Computed values

an adatom of Ge on free-standing monolayer 2H-MoTe2 / HSE (remark: not checked against measurements) / formation energy when neutral (from diamond-structure Ge): 2.74 eV
adjacent substitutional hafnium (on the molybdenum site) and oxygen (on the sulfur site) in free-standing monolayer 2H-MoS2 / HSE (remark: a lower bound, as the guest's own compounds aren't counted; not checked against measurements) / formation energy in the neutral charge state (Mo-rich limit, μ_Hf from hcp Hf, μ_O from O2 gas): -3.12 eV / formation energy in the neutral charge state (S-rich limit, μ_Hf from hcp Hf, μ_O from O2 gas): -4.58 eV
Te_Se–V_Se complex with the vacancy across the layer in free-standing monolayer 2H-WSe2 / HSE (remark: not checked against measurements) / neutral-defect formation energy with μ_Te and μ_Se from solid Te and solid Se: 3.84 eV
Mo substituting for W in an isolated 2H-WS2 monolayer biaxially compressed by 2% / HSE (remark: not checked against measurements) / formation energy in the neutral charge state with bulk bcc Mo and bcc W as references: -0.21 eV
Hf on Mo's site beside an adatom of H in free-standing monolayer 2H-MoSe2 / HSE (remark: the same atoms are lower as another defect; a lower bound, as the guest's own compounds aren't counted; not checked against measurements) / formation energy in the neutral charge state (Mo-rich limit, μ_Hf from hcp Hf, μ_H from H2 gas): -0.04 eV / formation energy in the neutral charge state (Se-rich limit, μ_Hf from hcp Hf, μ_H from H2 gas): -2.35 eV